Calculated properties

Crystal  Symmetry  Case  Method  Remark  Result
Co₄Cu₃Ru  Cm, monoclinic  -  r2SCAN meta-GGA  -  density of states within about 0.2 eV of the Fermi level 0.676 states/eV per atom; spin polarisation near the Fermi level -42.35 %; largest spin moment on one atom 1.968 μB
gamma''-NbNi₃  I4/mmm, tetragonal  under biaxial strain of -1.5% in the (001) plane  r2SCAN meta-GGA  -  density of states within about 0.2 eV of the Fermi level 0.390 states/eV per atom; mean Fermi velocity 4.262 10⁵ m/s; energy relative to the unstrained cell 6.208 meV/atom; mean in-plane stress, positive in tension -5.416 GPa
Pt₂Sn₃  R-3c, rhombohedral  -  DFT-LDA  doubtful  density of states within about 0.2 eV of the Fermi level 0.369 states/eV per atom
NiRu₂  Cmcm, orthorhombic  -  DFT (PBEsol)  -  density of states within about 0.2 eV of the Fermi level 1.111 states/eV per atom; shear modulus (Hill average) 151.4 GPa; Young's modulus (Hill average) 389.2 GPa; Poisson's ratio (Hill average) 0.285; longitudinal speed of sound in a polycrystal 6.590 km/s; transverse speed of sound in a polycrystal 3.612 km/s
Cu₂InSn₄  R-3m, rhombohedral  -  DFT (PBEsol)  -  density of states within about 0.2 eV of the Fermi level 0.388 states/eV per atom
Ta5Sb  Cmmm  -  AM05  -  density of states within about 0.2 eV of the Fermi level 0.752 states/eV per atom
Au₃CuLa₄  Pmm2, orthorhombic  -  OFR2  -  density of states within about 0.2 eV of the Fermi level 0.783 states/eV per atom
NOZr₃  R-3, rhombohedral  strained +2.25% in shear between [1-100] and [0001]  MS-B86bl  -  density of states within about 0.2 eV of the Fermi level 0.471 states/eV per atom